Q: What does HSE06 + transition-state theory with a kT/h prefactor give for an O vacancy near the interface of amorphous HfO2 on amorphous In3GaZn2O8 (0.5 Å into the amorphous In3GaZn2O8 from interface 2, total charge +1, reaction: H in the O vacancy → the vacancy + H on a nearby anion) (remark: one path at one site in one model; not checked against measurements)?
A: The log10 k$_{f}$ (k$_{f}$ in s⁻¹, ZPE-corrected) at 125 °C is -4.3 and the log10 k$_{f}$ (k$_{f}$ in s⁻¹, ZPE-corrected) at 400 °C is 3.0.

Task: estimate the RPBE + transition-state theory with a kT/h prefactor result for a near-interface Ga dangling bond with three N back-bonds at SiO$_{2}$ on both polar faces of Al$_{0.25}$Ga$_{0.75}$N (0.6 Å into the Al0.25Ga0.75N from interface 1, the metal face, (0001), of Al0.25Ga0.75N against SiO2, total charge 0, reaction: Ga• + H2O → Ga-OH + H) (remark: one path at one site in one model; the released atom ends up bonded, not free; may include a change elsewhere in the stack; the reactants have a lower arrangement; not checked against measurements).
Answer: log10 k$_{f}$ (k$_{f}$ in s⁻¹, ZPE-corrected) at 125 °C -2.9 and log10 k$_{f}$ (k$_{f}$ in s⁻¹, ZPE-corrected) at 400 °C 3.8

Task: estimate the r2SCAN + transition-state theory with a kT/h prefactor result for regular network O atom close to the interface in model 2 of amorphous SiO$_{2}$ on amorphous InGaZnO$_{4}$ (1.3 Å into the amorphous InGaZnO4 from interface 2, total charge +1, reaction: O-H → H on another O, sought towards the channel's middle) (remark: one path at one site in one model; not checked against measurements).
Answer: log10 k$_{f}$ (k$_{f}$ in s⁻¹, ZPE-corrected) at 125 °C -1.6 and log10 k$_{f}$ (k$_{f}$ in s⁻¹, ZPE-corrected) at 400 °C 4.6

Task: estimate the HSE06 + transition-state theory with a kT/h prefactor result for V_O defect in the interface region of a-Al$_{2}$O$_{3}$ on a-SiO$_{2}$ (6.1 Å into the amorphous SiO2 from interface 1, total charge 0, reaction: among the atoms of Si-Si + H2, a step that breaks H-H and forms Si-H and Si-H) (remark: one path at one site in one model; a more direct path may be much lower; may include a change elsewhere in the stack; not checked against measurements).
Answer: log10 k$_{f}$ (k$_{f}$ in s⁻¹, ZPE-corrected) at 125 °C -0.5, log10 k$_{f}$ (k$_{f}$ in s⁻¹, ZPE-corrected) at 400 °C 5.2, log10 k$_{r}$ (s⁻¹, ZPE-corrected, T = 125 °C) -36.5 and log10 k$_{r}$ (s⁻¹, ZPE-corrected, T = 400 °C) -16.1